We ran HSE on an N atom (bonded to 1 Al at 1.87 Å and 3 Ga at 1.92 to 1.95 Å; 3.1 Å from the defect's centre; 3.9 Å into the Al0.25Ga0.75N from the interface at the metal face (0001) of Al0.25Ga0.75N) at a Ga dangling bond (backed by three N) with Si in place of the Ga (charge +1; spin moment 1 μB; 0.8 Å into the Al0.25Ga0.75N from the interface at the metal face (0001) of Al0.25Ga0.75N) in a stack of SiO2/Al0.25Ga0.75N (polar faces) (remark: one small model of the interface) and found that its q_N (IAO, ground state) is -0.92 e.
When an added N atom (bonded to 5 Al at 1.84 to 2.23 Å; 5.4 Å into the amorphous Al2O3 from the interface) at an O vacancy with added N (charge -1; 5.4 Å into the amorphous Al2O3 from the interface) in a stack of amorphous Al2O3 on amorphous InGa3Zn2O8 is calculated with HSE (remark: one small model of the interface; includes a wider rearrangement of the stack), the q_N (IAO, ground state) is -1.11 e.
We ran HSE on an added N atom (bonded to 2 O at 1.23 to 1.26 Å with an angle of 115°; 1.5 Å into the amorphous In3GaZn2O8 from the interface) at N on O's site with added H (charge +6; 1.2 Å into the amorphous In3GaZn2O8 from the interface) in a stack of all-amorphous HfO2-on-In3GaZn2O8 stack (remark: one small model of the interface; includes a wider rearrangement of the stack; atoms move off their sites) and found that its q_N (IAO, ground state) is 0.31 e.
When an added N atom (bonded to 1 O at 1.45 Å, 1 Ga at 1.91 Å, 1 Zn at 1.96 Å and 1 In at 2.17 Å; 2.2 Å into the amorphous InGaZnO4 from the interface) at an O vacancy with added N (charge +1; 2.2 Å into the amorphous InGaZnO4 from the interface) in a stack of amorphous InGaZnO4 with an amorphous SiO2 overlayer (model #2) is calculated with HSE (remark: one small model of the interface; includes a wider rearrangement of the stack; atoms move off their sites), the q_N (IAO, ground state) is -0.71 e.
We ran HSE on an added N atom (bonded to 3 Al at 1.80 to 1.82 Å; 1.8 Å into the amorphous Al2O3 from the interface) at an O vacancy with added N (charge -1; 1.8 Å into the amorphous Al2O3 from the interface) in a stack of all-amorphous Al2O3-on-InGaZnO4 stack (remark: one small model of the interface) and found that its q_N (IAO, ground state) is -1.15 e.
We ran HSE on an N atom (bonded to 3 Ga at 1.84 to 1.86 Å; 0.0 Å from the defect's centre; 0.8 Å into the GaN from the interface at the N face (000-1) of GaN) at an N dangling bond (backed by three Ga) (charge -1; 0.8 Å into the GaN from the interface at the N face (000-1) of GaN) in a stack of Si3N4/GaN (polar faces) (remark: one small model of the interface) and found that its q_N (IAO, ground state) is -0.93 e.